Simulation summary

Q: What does DD-r²SCAN give for Co on Hf's site in monoclinic HfO2 [P21/c] (net spin 2 μB at charge +1 and 3 μB at charge 0, in a metastable form at charge 0) (remark: the same atoms are lower as another defect; the spin is unsure; a lower electronic state was found; such values missed their lab check)?
A: The Franck–Condon relaxation energy in charge state +1 after a vertical transition from charge state 0 is 1.02 eV, the Huang–Rhys factor S for relaxation in charge state +1 from the geometry of charge state 0 is 22, the effective phonon energy ħΩ in charge state +1, along the +1/0 configuration coordinate is 40 meV, the Franck–Condon relaxation energy in charge state 0 after a vertical transition from charge state +1 is 1.22 eV, the Huang–Rhys factor S for relaxation in charge state 0 from the geometry of charge state +1 is 28 and the effective phonon energy ħΩ in charge state 0, along the +1/0 configuration coordinate is 39 meV.